Within rev-vdW-DF2, Pt_6 cluster adsorbed on a freestanding MoS₂ monolayer with a top-side S vacancy concentration of 1/16 (adsorbed without reacting with the surface) (remark: the same calculation in r2SCAN+rVV10 missed its lab check; the flat form isn't level) is found to have an energy of the heaped or upright form less the flat-lying form of -1.91 eV.
the gas-phase ion-pair formation e⁻ + GeMeEt → GeEt⁺ + CH3⁻ + e⁻ was studied in PBE0-D3(BJ)//ωB97X-D3(BJ) (remark: not checked against measurements), where its thermodynamic energy threshold E_thr at 0 K equals 9.56 eV.
the gas-phase reaction Si(CH3)2(N(CH3)2)2 + Si(NH2)4 → Si(CH3)2(N(CH3)2)(NHSi(NH2)3) + HN(CH3)2 (second reactant: a molecular model of an amino group; surface modeled: silicon nitride) was studied in ωB97X-D3(BJ), where its r(Si–N) of the reacting bond in the first reactant equals 1.73 Å, its MBO(Si–N) for the reacting bond in the first reactant equals 1.09, its Si Hirshfeld charge (first reactant) equals 0.43 e, its bond distance d(H–N) (reactant 2, reacting bond) equals 1.01 Å and its MBO of the reacting H–N bond in reactant 2 equals 0.95.
A C atom (in C9H24HfN3O3; bonded to 3 H and N; one of 3 alike) of the adsorbed product of the step O-Hf(NEtMe)3* + O3 → O-Hf(NEtMe)2(NMeCHMe-OOOH)* (earlier: Hf(NEtMe)4 binds at O-H and loses NEtMe as HNEtMe) on α-cristobalite SiO₂(101) with 4.9 Q³ silanols/nm² (θ = 0.61 nm⁻²) was studied in PBEsol ΔSCF on r2SCAN+rVV10 geometries (remark: its lab check passed, but had no case like this; the product may have lower forms), where its binding energy Eb of the carbon 1s level with respect to the vacuum level of the surface without adsorbates (calibrated to one measured line) equals 290.76 eV.
Within PBEsol, polar o-Hf₀.₅Zr₀.₅O₂ co-doped with cation-site Gd (6.25%) and anion-site F (3.12%) (cell and ions relaxed to zero stress, single Hf₁₅Zr₁₅Gd₂O₆₂F₂ SQS cell) (remark: not checked against measurements) is found to have a lattice parameter a of 5.265 Å, a b-axis length of 5.057 Å and a c of 5.086 Å.
Within r2SCAN+rVV10, Ir3Ag surface alloy on Ir(111), confined to the top layer (remark: the added element's arrangement is assumed) is found to have a vacuum work function of 5.38 eV.
Within optB88-vdW//rev-vdW-DF2, surface decomposition of SiF₃I* to SiF₃* + I* on the Si termination of TaSi₂(101̄2) (remark: the same calculation in rev-vdW-DF2 missed its lab check) is found to have a forward activation barrier from the adsorbed reactant of 0.28 eV and a transition-state energy referenced to the vapor-phase reactant of -0.16 eV.
The reaction SiH4(g) → SiH3* + H* (dissociative adsorption; SiH3 goes to the Ga adatom and H to the Ga rest atom) at an adatom and the nearest rest atom (bare Ga and bare Ga) on 2×2 Ga adatom structure of clean GaN(0001) (A = 1.05 nm² per surface cell) was studied in transition-state theory on rev-vdW-DF2//r2SCAN+rVV10 (remark: r2SCAN+rVV10 missed its lab check on barriers; other bonds change too), where its log10 r (r in s⁻¹ per free site), from the gas phase at 1 Torr and 700 °C equals 3.3, its log10 r (r in s⁻¹ per free site), from the gas phase at 1 Torr and 900 °C equals 3.3, its log10 r (r in s⁻¹ per free site), from the gas phase at 1 Torr and 1100 °C equals 3.3, its log₁₀ of the first-order rate constant for reaction from the adsorbed state, in s⁻¹, at 700 °C equals 10.4, its log₁₀ of the first-order rate constant for reaction from the adsorbed state, in s⁻¹, at 900 °C equals 10.6 and its log₁₀ of the first-order rate constant for reaction from the adsorbed state, in s⁻¹, at 1100 °C equals 10.8.
a ferroelectric Pca2_1 Hf₀.₅Zr₀.₅O₂(001) film sandwiched between Ir(110) electrodes under short-circuit conditions (8 cation planes thick, ordered alloy, fcc Ir strained to fit the film, abrupt single-domain model, polarization counted from cubic fluorite, polarized from bottom to top, with one O vacancy in the outermost layer at the top interface, one per 79 Å², neutral cell) was studied in r2SCAN+rVV10 (remark: not checked against measurements), where its electrons transferred from defect to bottom-electrode atoms (Bader) equals 0.00 and its Bader electron transfer from the defect to the top electrode atoms equals 0.91.
Within scalar-relativistic r2SCAN, an isolated neutral Mo–Sb atom pair (lowest electronic state found, positive when Sb carries the partial positive charge) is found to have a dipole moment at a separation of 2.4 Å of -3.17 D.
The complex formed by a substitutional Ge impurity and an interstitial N atom in silicon-I (charge 0, Cs symmetry, local vibrational mode: the 3rd highest of 3 found about its light atoms, mostly of atoms other than the defect's N) was studied in r²SCAN (remark: further local modes may be missing; less sure, as it changed much in a smaller cell), where its fractional contribution to the mode kinetic energy from a Si neighbour 1.76 Å away from the N of the defect equals 0.27, its fractional contribution to the mode kinetic energy from a Si neighbour 1.77 Å away from the N of the defect equals 0.19 and its fractional contribution to the mode kinetic energy from a Si neighbour 1.73 Å away from the N of the defect equals 0.09.
Within r2SCAN with HSE06 band edges, a substitutional Ta impurity at the Li site in ferroelectric LN (R3c, No. 161) (remark: a further charge may be stable) is found to have a most positive stable charge of 4 e and a lowest stable charge state of 1 e.
the gas-phase reaction BiMe2 → BiMe + Me was studied in ωB97M-V//PBE0-D3(BJ) (remark: not checked against measurements), where its bond dissociation energy at 298 K (as an enthalpy) equals 168.5 kJ mol⁻¹, its Gibbs free energy of reaction at 298 K and 1 bar equals 129 kJ mol⁻¹, its Gibbs free energy of reaction at 500 K and 1 bar equals 100 kJ mol⁻¹ and its Gibbs free energy of reaction at 700 K and 1 bar equals 72 kJ mol⁻¹.
Within PBEsol on HSE06 geometries, a substitutional F impurity at the C site in 3C-silicon carbide (3C polytype, charge +2, spin 1/2, about C3v symmetry, nucleus: C with 4 Si at 1.87 to 1.89 Å, 4.53 Å from the atom with the most spin, mean of 6 alike) (remark: probably depends on the cell's size) is found to have a ¹³C Fermi contact term a of 15.7 MHz, a ¹³C anisotropic hyperfine parameter b (A∥ = a + 2b) of 0.17 MHz and a site spin magnetisation (Voronoi-cell integration) of 0.004 electrons.
the gas-phase reaction MoCpMe(CO)3 + NH3 → MoCp(NH2)(CO)3 + CH4 was studied in ωB97M(2)//PBE0-D3(BJ) (remark: not checked against measurements), where its molar enthalpy of reaction, Δ_rH_m, at 298 K equals -3.5 kJ mol⁻¹.
Within optB88-vdW//rev-vdW-DF2, MnP-type NiSi (Pnma) is found to have a harmonic formation enthalpy at 298 K of -0.421 eV per atom.
a 5-layer stack of H-MoTe2 in AbA CaC AbA CaC AbA stacking (sites lettered from the bottom, anions in capitals) was studied in optB86b-vdW (remark: not checked against measurements), where its lattice constant a (taken from the isolated layer and kept fixed) equals 3.518 Å, its interlayer binding energy per van der Waals gap equals 24.92 meV/Å^2, its electrostatic potential difference (vacuum above minus vacuum below) equals 0.0 mV and its vertical 2D polarization (up is positive) equals 0.000 pC/m.
Within PBEsol on HSE06 geometries, the complex formed by a substitutional N impurity at the O site and an interstitial F atom in bixbyite indium sesquioxide (charge -1, spin 1/2, about C1 symmetry, nucleus: In with 5 O at 2.11 to 2.24 Å and 1 N at 2.19 Å, 2.19 Å from the atom with the most spin) (remark: a lower, rearranged state exists) is found to have a ¹¹⁵In nuclear quadrupole coupling constant of 200 MHz and a site spin magnetisation (Voronoi-cell integration) of -0.003 electrons.
A Zn atom (bonded to 4 O; 3.38 Å from the defect) at interstitial H (charge -1; as a hydroxyl; nearest metals Ga at 2.4 Å, In at 2.7 Å, In at 2.8 Å, Ga at 3.1 Å and Zn at 3.4 Å) in amorphous In-Ga-Zn oxide (In:Ga:Zn = 1:3:2) was studied in HSE06 on r2SCAN geometries (remark: such values missed their lab check; a learned potential made the glass; metals trap two of the electrons, and in HSE06 such forms are almost never as stable as charge +1), where its ⁶⁷Zn NQCC (C_Q) equals 40.7 MHz.
The reaction N-H* + Ru(tmm)(CO)3 → N-Ru(CO)3(tmm·H)* (Ru(tmm)(CO)3 = tricarbonyl(trimethylenemethane)ruthenium) at a full inhibitor layer of hexafluoroacetylacetone (enol) (bound by Hhfac + NH2* → C5HO2F6* + NH3; 1.7 per nm²), less one molecule per cell, on a-Si₃N₄ with 4.3 NH₂/nm² and 4.3 NH/nm² (A = 1.16 nm² per cell) was studied in r2SCAN+rVV10 (remark: one patch of a glass that a learned potential made; the slab has a lower form), where its QTAIM charge of the reacting N atom at the transition state equals -1.58 e, its QTAIM charge of the reacting H atom at the transition state equals 0.40 e, its QTAIM charge of the reacting Ru atom at the transition state equals 0.93 e and its QTAIM charge of the reacting C atom at the transition state equals -0.12 e.
The reaction HfCp(NMe2)3 → Hf(C5H5)(NMe2)2* + NMe2* (HfCp(NMe2)3 = (cyclopentadienyl)tris(dimethylamido)hafnium) at a full inhibitor layer of butanethiol (bound by BuSH → C4H9S* + ½ H2; 5.7 per nm²), less one molecule per cell, on bare (0001) face of ruthenium (A = 1.57 nm² per cell) was studied in rev-vdW-DF2//r2SCAN+rVV10 (remark: not checked against measurements; from a constrained structure, not a true saddle), where its transition-state level, with the zero of energy at the separated reactants equals 4.98 eV, its activation barrier relative to the adsorbed state equals 5.58 eV and its increase in TS energy caused by the inhibitor, relative to the uninhibited surface, each at its best site equals 6.76 eV.
Within BEEF-vdW on rescaled rev-vdW-DF2 geometries, substitutional Nb at a top-layer Si site of the Si-terminated C54-TiSi₂(111) surface (niobium atom shifts off its nominal site on relaxing, crystal axes a < b < c) (remark: the same calculation in rev-vdW-DF2 missed its lab check on pure metals; the clean surface is partly reconstructed) is found to have a formation energy of substitutional Nb on the Si site (referenced to the elemental solids) of 1.41 eV and an E_seg (vs. equivalent site 4.4 Å deep, negative when this site is preferred) of -0.06 eV.
low-temperature triclinic iridium ditelluride (relaxed using the r2SCAN functional, a the shortest axis and c the longest) was studied in r²SCAN (remark: without dispersion, so weakly bound layers or chains may lie too far apart), where its mean Fermi velocity vF equals 5.99 ×10⁵ m/s.
Within harmonic transition-state theory on optB88-vdW//rev-vdW-DF2, the dissociation of adsorbed Al(CH₃)₂F into adsorbed Al(CH₃)F and CH₃ on the Al-terminated Al₃Ti(110) surface (remark: the same calculation in rev-vdW-DF2 missed its lab check on barriers) is found to have a log10 of the forward rate constant in s⁻¹ at 200 °C of 11.7, a log10 of the forward rate constant in s⁻¹ at 300 °C of 11.8, a log10 of the forward rate constant in s⁻¹ at 400 °C of 11.8, a log10 of the reverse reaction rate per site in s⁻¹ at unit coverages and 300 °C of 10.9 and a log10 of the reactive sticking coefficient at 300 °C of 0.0.